Calculated properties

TiIrRhIn in No. 119, Mg-on-In substitution, sublattice concentration 1/8 by PET-MAD-S 1.6 (machine-learned potential) → substitutional energy -0.35 eV